At the r2SCAN level, an O atom (bonded to 3 In and 1 Ga at 2.00 to 2.39 Å) in amorphous In-Ga-Zn-O (In:Ga:Zn = 10:1:1) (melt-quench model no. 1, without defects) (remark: such values missed their lab check; a learned potential made the glass) shows a ¹⁷O quadrupole coupling C_Q (eQV_zz/h) of -1.54 MHz and an asymmetry parameter η of the electric field gradient tensor of 0.47.